Calculated properties

| crystal | space group | system | functional | remark | result |
|---|---|---|---|---|---|
| stannite Cu2ZnGeS4 | I-42m | Co substituting for Cu, 1 in 10 | PBEsol | - | total spin moment m_s of the cell 2.074 Bohr magnetons; maximum site-projected spin moment 1.547 Bohr magnetons |
| zircon-type scandium vanadate | I41/amd | titanium substituting for vanadium (Ti_V), on 1 of 8 sublattice sites | r2SCAN | - | total spin moment m_s of the cell 1 Bohr magnetons; maximum site-projected spin moment 0.153 Bohr magnetons |
| Al2 In1 P3 | P3m1 | neutral aluminum vacancy (V_Al) (site 2 of 4), 48-atom supercell | r2SCAN | doubtful: the moment doesn't fit the electron count, so bands are partly filled on this k-mesh | total spin moment m_s of the cell 1.667 Bohr magnetons; maximum site-projected spin moment 0.297 Bohr magnetons |
| CdZnI4 | P-4m2 | Cu substituting for Zn, 1 in 4 | HSE06+D3(BJ) | doubtful | total spin moment m_s of the cell 1 Bohr magnetons; maximum site-projected spin moment 0.234 Bohr magnetons |
| GaAlBN3 | P21 | Zn substituting for B, 1 in 6 | r2SCAN+D3(BJ) | - | total spin moment m_s of the cell 0.957 Bohr magnetons; maximum site-projected spin moment 0.154 Bohr magnetons |
| La3 Nb1 O7 | Cmcm | iridium substituting for niobium (Ir_Nb), on 1 of 4 sublattice sites | r2SCAN+D3(BJ) | - | total spin moment m_s of the cell 2 Bohr magnetons; maximum site-projected spin moment 0.995 Bohr magnetons |
| Br1 H1 S1 Zr1 | - | neutral zirconium vacancy (V_Zr) in a sheet, 48-atom supercell | r2SCAN | - | total spin moment m_s of the cell 2 Bohr magnetons; maximum site-projected spin moment 0.164 Bohr magnetons |
| SrCa3O4 | Pm-3m | Na substituting for Sr, 1 in 4 | HSE06 | - | total spin moment m_s of the cell 1 Bohr magnetons |
| Au1 Bi1 O6 Sr2 | C2/m | neutral bismuth self-interstitial (Bi_i), 50-atom supercell | r2SCAN | - | total spin moment m_s of the cell 1 Bohr magnetons; maximum site-projected spin moment 0.161 Bohr magnetons |
| C | Fd-3m | Se substituting for C, 1 in 54 | WC | doubtful | total spin moment m_s of the cell 0.201 Bohr magnetons; maximum site-projected spin moment 0.016 Bohr magnetons |
| Al2 B2 Fe1 | P4/mbm | cadmium substituting for aluminum (Cd_Al), on 1 of 16 sublattice sites | PBEsol | doubtful | total spin moment m_s of the cell 0.000 Bohr magnetons |
| Li7 O6 Ta1 | R3 | platinum substituting for lithium (Pt_Li) (site 1 of 3), on 1 of 28 sublattice sites | PBEsol | - | total spin moment m_s of the cell 1 Bohr magnetons; maximum site-projected spin moment 0.493 Bohr magnetons |
| F6 Pd1 Tl2 | Fm-3m | tin substituting for thallium (Sn_Tl), on 1 of 8 sublattice sites | r2SCAN | - | total spin moment m_s of the cell 1 Bohr magnetons; maximum site-projected spin moment 0.630 Bohr magnetons |
| phenacite-type germanium nitride | - | rhenium substituting for germanium (Re_Ge), on 1 of 18 sublattice sites | rSCAN | - | total spin moment m_s of the cell 1 Bohr magnetons; maximum site-projected spin moment 0.732 Bohr magnetons |
| K2 Li2 S4 Th1 | C2/m | calcium substituting for potassium (Ca_K), on 1 of 8 sublattice sites | PBEsol | doubtful: the moment doesn't fit the electron count, so bands are partly filled on this k-mesh | total spin moment m_s of the cell 0.556 Bohr magnetons; maximum site-projected spin moment 0.089 Bohr magnetons |
| Cd2ZnSSe2 | Cmc21 | Cu substituting for Zn, 1 in 6 | PBEsol | doubtful | total spin moment m_s of the cell 0.342 Bohr magnetons; maximum site-projected spin moment 0.102 Bohr magnetons |
| I6 K1 Na2 Y1 | R3 | neutral iodine vacancy (V_I) (site 1 of 2), 30-atom supercell | LDA | - | total spin moment m_s of the cell 1.001 Bohr magnetons; maximum site-projected spin moment 0.240 Bohr magnetons |
| Ba5Sb4 | P21/c | Pb substituting for Sb (7-fold site), 1 in 16 | r2SCAN | - | total spin moment m_s of the cell 1 Bohr magnetons |
| Ba1 Cu1 La1 S3 | Pnma | arsenic substituting for sulfur (As_S) (site 1 of 3), on 1 of 24 sublattice sites | vdW-DF-C09 | doubtful: the moment doesn't fit the electron count, so bands are partly filled on this k-mesh | total spin moment m_s of the cell 0.888 Bohr magnetons; maximum site-projected spin moment 0.196 Bohr magnetons |
| GaNbO4 (gallium niobate) | I-4 | germanium substituting for gallium (Ge_Ga), on 1 of 4 sublattice sites | LDA | - | total spin moment m_s of the cell 1 Bohr magnetons; maximum site-projected spin moment 0.205 Bohr magnetons |
| Ca1 Mo1 N4 Sr2 | Pmn21 | neutral strontium vacancy (V_Sr), 32-atom supercell | r2SCAN | - | total spin moment m_s of the cell 2 Bohr magnetons; maximum site-projected spin moment 0.403 Bohr magnetons |
| ZrO2 | Pca21 | H substituting for O (4-fold site), 6.25% H | r2SCAN | - | total spin moment m_s of the cell 0.999 Bohr magnetons; maximum site-projected spin moment 0.183 Bohr magnetons |
| Al2 Ga1 In1 P4 | P2221 | zinc substituting for gallium (Zn_Ga), on 1 of 4 sublattice sites | LDA | doubtful | total spin moment m_s of the cell 0.001 Bohr magnetons; maximum site-projected spin moment 0.001 Bohr magnetons |
| Mo1 S4 Se2 Te2 W3 | P3m1 | chlorine substituting for sulfur (Cl_S) (site 4 of 4), on 1 of 16 sublattice sites | r2SCAN+D3(BJ)-ATM | doubtful | total spin moment m_s of the cell 0.023 Bohr magnetons; maximum site-projected spin moment 0.034 Bohr magnetons |
| Ca2 Cr1 O6 Ta1 | C2/m | neutral chromium antisite on the calcium site (Cr_Ca), 40-atom supercell | WC | not the ground state | total spin moment m_s of the cell 16 Bohr magnetons; maximum site-projected spin moment 3.610 Bohr magnetons |
| Br6 Cu2 Te1 | R-3 | neutral bromine vacancy (V_Br), 36-atom supercell | rVV10 | - | total spin moment m_s of the cell 1 Bohr magnetons; maximum site-projected spin moment 0.303 Bohr magnetons |
| Bi2 O1 S2 | P4/nmm | phosphorus substituting for sulfur (P_S) (1-fold site), x_P = 5% | rVV10 | - | total spin moment m_s of the cell 1 Bohr magnetons; maximum site-projected spin moment 0.461 Bohr magnetons |
| O7 Sr1 V3 | Pmmn | chlorine substituting for oxygen (Cl_O) (2-fold site), x_Cl = 7.14% | MVS | - | total spin moment m_s of the cell 7.004 Bohr magnetons; maximum site-projected spin moment 1.787 Bohr magnetons |
| Ag2 Ba2 F2 Se1 Te1 | P4mm | neutral hydrogen at an interstitial site (H_i), 32-atom supercell | r2SCAN | - | total spin moment m_s of the cell 1 Bohr magnetons; maximum site-projected spin moment 0.350 Bohr magnetons |
| Cs2Li2TiO4 | P-1 | N substituting for O (site 2 of 4), 1 in 16 | MS0 | - | total spin moment m_s of the cell 1.001 Bohr magnetons; maximum site-projected spin moment 0.548 Bohr magnetons |
| Co1 F6 Li2 Na1 | R3 | zinc substituting for lithium (Zn_Li) (6-fold site), on 1 of 8 sublattice sites | PBEsol | - | total spin moment m_s of the cell 11 Bohr magnetons; maximum site-projected spin moment 2.982 Bohr magnetons |
| Br5 In1 Sn2 | Fmmm | zinc substituting for indium (Zn_In), on 1 of 4 sublattice sites | r2SCAN0 | doubtful | total spin moment m_s of the cell 1 Bohr magnetons |